First-principles data

Within MACE-MPA-0 (machine-learned potential), Pt₃PdSc₄Sb₄ [P-43m, #215] is found to have a transverse wave speed c_T in a polycrystalline solid of 2.315 km s⁻¹ and a θ_D^el of 276.9 K.